Calculated properties

| compound | case | theory | remark | E_m (long-range, from the deepest site), q = +1 [eV] |
|---|---|---|---|---|
| amorphous indium tin zinc oxide (In:Sn:Zn = 1:1:1 in atomic ratio) with interstitial hydrogen | model 5 (150 atoms/cell) | HSE06 | a learned potential made the glass; the activation energy is too high, to judge by measurements on In-Ga-Zn oxides | 1.55 |
| H at an interstitial site in amorphous Sn-Zn oxide (Sn:Zn = 1:2 at. ratio) | model 3 (154 atoms/cell) | HSE06 (relaxed in HSE06) | a learned potential made the glass; the activation energy is too high, to judge by measurements on In-Ga-Zn oxides | 1.28 |
| interstitial H in amorphous In-Ti oxide (In:Ti = 5:1) | 155-atom sample no. 5 | DD-PBE0 | a learned potential made the glass; the activation energy is too high, to judge by measurements on In-Ga-Zn oxides | 1.29 |
| H at an interstitial site in amorphous Sn-Zn oxide (Sn:Zn = 1:1 at. ratio) | model 5 (155 atoms/cell) | HISS | a learned potential made the glass; the activation energy is too high, to judge by measurements on In-Ga-Zn oxides | 1.35 |
| H at an interstitial site in amorphous In-Hf oxide (In:Hf = 5:1 at. ratio) | model 1 (155 atoms/cell) | r2SCAN | a learned potential made the glass; the activation energy is too high, to judge by measurements on In-Ga-Zn oxides | 1.37 |
| amorphous indium aluminum zinc oxide (In:Al:Zn = 3:1:2 in atomic ratio) with interstitial hydrogen | model 3 (154 atoms/cell) | DD-PBE0 | a learned potential made the glass; the activation energy is too high, to judge by measurements on In-Ga-Zn oxides | 1.59 |
| amorphous indium silicon zinc oxide (In:Si:Zn = 3:1:2 in atomic ratio) with interstitial hydrogen | model 6 (145 atoms/cell) | r2SCAN | a learned potential made the glass; the activation energy is too high, to judge by measurements on In-Ga-Zn oxides | 1.12 |